DFT results

YIr2(100) [Fd-3m]/CoAsS(010) [Pca21] junction
functional: r²SCAN+rVV10
shortest distance across the interface: 2.23 angstrom
interfacial dipole shift: -1.89 eV